When monoclinic NaKH₂Te₂ (space group Pm, no. 6) is calculated with WC, the conduction-band effective mass is 0.30 m_e.
When chromatite (calcium chromate) (-1.5% biaxial strain in the (001) plane) is calculated with revPBE, the conduction-band effective mass is 1.45 m_e.
When rhombohedral TiMg₂SiO₆ (space group R3, no. 146) is calculated with GGA-PBE, the conduction-band effective mass is 2.05 m_e.
We ran GLLB-SC on tetragonal V₄SrCs₂O₁₂ (space group P4/mmm, no. 123) (-1.5% uniaxial strain along [001]) and found that its conduction-band effective mass is 3.20 m_e.
We ran GGA-PBE on Sr3CdNb2O9 (space group P-3m1) and found that its conduction-band effective mass is 0.89 m_e.
When rhombohedral NbTaK₂O₆ (space group R3m, no. 160) (-1.5% biaxial strain in the (0001) plane) is calculated with r²SCAN, the conduction-band effective mass is 0.48 m_e.
When tetragonal TiHfPb₂O₆ (space group P4/mmm, no. 123) is calculated with rSCAN (remark: doubtful), the conduction-band effective mass is 0.82 m_e.
We ran PW91 on monoclinic Ge₂SSe (space group P2₁/m, no. 11) (-2.4% uniaxial strain along [100], other dimensions held) and found that its conduction-band effective mass is 0.23 m_e.
We ran GGA-PBEsol on monoclinic zinc metavanadate (ZnV₂O₆) (space group C2, no. 5) (remark: doubtful) and found that its conduction-band effective mass is 3.55 m_e.
We ran GLLB-SC on a sheet of WMoTe4 (+6% uniaxial strain along a shortest lattice vector) and found that its conduction-band effective mass is 0.36 m_e.
We ran r²SCAN on rhombohedral yttrium orthoaluminate (YAlO₃) (space group R32, no. 155) and found that its conduction-band effective mass is 0.52 m_e.
We ran r²SCAN on monoclinic Cd₆Se₅Te (space group Cm, no. 8) and found that its conduction-band effective mass is 0.09 m_e.
We ran GGA-PBE on orthorhombic thallium lead iodide (TlPbI₃) (space group Cmcm, no. 63) (+1.5% shear strain between [001] and [100]) and found that its conduction-band effective mass is 0.37 m_e.
We ran GLLB-SC on monoclinic Cd₄P₆ICl (space group C2, no. 5) (+1.6% biaxial strain in the (010) plane, other dimensions held) and found that its conduction-band effective mass is 0.34 m_e.
When tetragonal SnSrO₂ (space group P4mm, no. 99) is calculated with rev-vdW-DF2, the conduction-band effective mass is 0.39 m_e.
We ran GGA-PBE on monoclinic Al₄Te₂SeS (space group Pm, no. 6) (remark: doubtful) and found that its conduction-band effective mass is 0.57 m_e.
When KH2PO3S (space group Cm) (+0.5% biaxial strain in the (010) plane) is calculated with GGA-PBEsol, the conduction-band effective mass is 0.45 m_e.
When orthorhombic Ti₂ZrPb₃O₉ (space group Cmmm, no. 65) (at 8 GPa) is calculated with GGA-PBEsol, the conduction-band effective mass is 0.66 m_e.
We ran LDA on SnSi4Ge5 (space group I-4) (-1.6% uniaxial strain along [001]) and found that its conduction-band effective mass is 0.26 m_e.
When rhombohedral ZnMgSiGeO₆ (space group R3, no. 146) (-1.5% biaxial strain in the (0001) plane) is calculated with r²SCAN, the conduction-band effective mass is 0.35 m_e.
When monoclinic Ga₅InN₆ (space group Cm, no. 8) (-2% biaxial strain in the (001) plane) is calculated with GGA-PBE, the conduction-band effective mass is 0.13 m_e.
When M'-type yttrium tantalate (+3% biaxial strain in the (100) plane, other dimensions held) is calculated with GGA-PBE, the conduction-band effective mass is 1.99 m_e.
We ran r²SCAN+D4 on antifluorite dimagnesium carbide (-1.2% uniaxial strain along [001]) (remark: doubtful) and found that its conduction-band effective mass is 0.27 m_e.
When trigonal Ga₂YN₃ (space group P3m1, no. 156) is calculated with GGA-PBE, the conduction-band effective mass is 0.16 m_e.
We ran GGA-PBEsol on K5AgSe3 (space group P-62m) and found that its conduction-band effective mass is 0.26 m_e.
When rhombohedral PdPtCs₄ (space group R3̄m, no. 166) is calculated with GGA-PBE, the conduction-band effective mass is 0.53 m_e.
We ran mBJ on rhombohedral Nb₂LiNaO₆ (space group R3, no. 146) (remark: doubtful: the k-points may have missed a band edge, or a crossing of bands) and found that its conduction-band effective mass is 1.54 m_e.
We ran GGA-PBE on monoclinic In₃GaO₆ (space group Cm, no. 8) (+2.4% biaxial strain in the (001) plane, other dimensions held) and found that its conduction-band effective mass is 0.16 m_e.
When rhombohedral zinc silicon nitride (ZnSiN₂) (space group R3̄m, no. 166) (+5.4% shear strain between [0001] and [11-20]) is calculated with GLLB-SC, the conduction-band effective mass is 0.40 m_e.
We ran r²SCAN on orthorhombic aluminium tantalate (AlTaO₄) (space group Cmc2₁, no. 36) (remark: doubtful) and found that its conduction-band effective mass is 2.09 m_e.
We ran GGA-PBEsol on tetragonal La₂MgO₄ (space group I4/mmm, no. 139) and found that its conduction-band effective mass is 0.55 m_e.
We ran GGA-PBE on rhombohedral Zr₃Ge₃N₈ (space group R3, no. 146) and found that its conduction-band effective mass is 0.36 m_e.